{"compound": "ordered Mg0.375Cd0.625Te", "space_group": "Amm2", "system": "38% unlike-species pairs, Amm2 ordering", "method": "DFT (PBE)", "mass density [g cm⁻³]": 4.832, "mean distance to the closest neighbouring atom [Å]": 2.838, "cell parameter a [Å]": 4.657, "unit-cell parameter b [Å]": 9.311, "unit cell dimension c [Å]": 26.24}
{"compound": "TaK2SbO6", "space_group": "Fm-3m", "method": "r2SCAN meta-GGA", "mass density [g cm⁻³]": 6.311, "mean distance to the closest neighbouring atom [Å]": 2.151, "cell parameter a [Å]": 7.947, "mean bond length between the Sb site and its 6 nearest neighbours [Å]": 1.987}
{"compound": "NaBiHf2O6", "space_group": "P4mm", "method": "r2SCAN meta-GGA", "mass density [g cm⁻³]": 8.192, "mean distance to the closest neighbouring atom [Å]": 2.098, "cell parameter a [Å]": 5.776, "unit cell dimension c [Å]": 4.162, "mean bond length between the Hf site and its 6 nearest neighbours [Å]": 2.071}
{"compound": "ZrGe3O8", "space_group": "P2/c", "system": "50% unlike-species pairs, P2/c ordering", "method": "DFT (PBEsol)", "mass density [g cm⁻³]": 5.275, "mean distance to the closest neighbouring atom [Å]": 1.911, "cell parameter a [Å]": 5.360, "unit-cell parameter b [Å]": 10.76, "unit cell dimension c [Å]": 5.483, "conventional-cell β [deg]": 119.5}
{"compound": "3R-niobium diselenide", "method": "PBE+D3(BJ)", "mass density [g cm⁻³]": 6.618, "mean distance to the closest neighbouring atom [Å]": 2.593, "cell parameter a [Å]": 3.422, "unit cell dimension c [Å]": 18.62, "mean bond length between the Se site and its 3 nearest neighbours [Å]": 2.595, "experimental value": "a = 3.45, c = 18.88 Å (3R, phase reported at Nb excess x about 0.11); NbSe2 (P63/mmc): density = 6480 kg/m³, or 6.48 g/cm³"}
{"compound": "Nb6C5N", "space_group": "C2/m", "method": "DFT-LDA", "mass density [g cm⁻³]": 8.108, "mean distance to the closest neighbouring atom [Å]": 2.181, "cell parameter a [Å]": 5.416, "unit-cell parameter b [Å]": 9.371, "unit cell dimension c [Å]": 5.407, "conventional-cell β [deg]": 109.5}
{"compound": "Zn3SiS", "space_group": "P3m1", "method": "r2SCAN meta-GGA", "mass density [g cm⁻³]": 4.522, "mean distance to the closest neighbouring atom [Å]": 2.321, "cell parameter a [Å]": 3.971, "unit cell dimension c [Å]": 6.889, "mean bond length between the Zn site and its 10 nearest neighbours [Å]": 3.007}
{"compound": "Nb6CN2", "space_group": "P-31m", "system": "67% unlike-species pairs, P-31m ordering", "method": "DFT (PBEsol)", "mass density [g cm⁻³]": 8.252, "mean distance to the closest neighbouring atom [Å]": 2.152}